SnAuPd6 in C2/m / DFT-r2SCAN / unscreened Drude plasma energy 5.15 eV / minimum unscreened plasma energy over polarizations 5.03 eV / quasi-static Q_LSPR (−ε_1/ε_2) at 633 nm 0.43 / solar absorptivity of the opaque material 35 % / visible light transmittance of a 10 nm film 25 % / energy width ΔE of the hyperbolic window 0.00 eV
Pt3Co3Fe2 in Pmmm / DFT-r2SCAN / local magnetic moment on Fe 3.28 μB
FeCs4O4 in P21/c / DFT-HSE06 / calculated bandgap energy 2.33 eV
Pb3SnTe4 in Pmn21 / r²SCAN shifted to the HSE06 gap + spin-orbit coupling / index of refraction along a at a wavelength of 589 nm 3.52 / refractive index n_b at 589 nm 3.84 / refractive index at 589 nm for light polarized along c 4.19
Ba5Bi3O in I4/mcm / r²SCAN+rVV10 / energy above hull (E_hull) 4 meV/atom / crystal binding energy relative to isolated atoms 3.99 eV atom⁻¹ / mass per unit volume 6.40 g cm⁻³ / formation energy with SOC -1.581 eV atom⁻¹
FeHoGe2 in P21/m / DFT-r2SCAN / Ho 5d partial density of states at the Fermi level per eV per Ho atom 0.47 / Fe 3d partial density of states at the Fermi level per eV per Fe atom 0.80 / Ge 4s partial density of states at the Fermi level per eV per Ge atom 0.030 / Ge 4p partial density of states at the Fermi level per eV per Ge atom 0.21
Ni4MnY in F-43m / DFT-r2SCAN / net magnetization 0.94 Bohr magnetons per atom
Zn11Co2 in I-43m / DFT-r2SCAN / minimum cobalt–zinc bond distance d_min 2.49 Å / shortest Zn–Zn bond length 2.56 Å